At the optPBE-vdW level, Hf2Zr2SeS4Te3 in Pm (remark: doubtful: the cell and its end members may not have kept one structure) shows a mixing enthalpy with respect to Pm Hf2Zr2S5Te3 and Pm Hf2Zr2Se5Te3 of -0.038 meV per atom.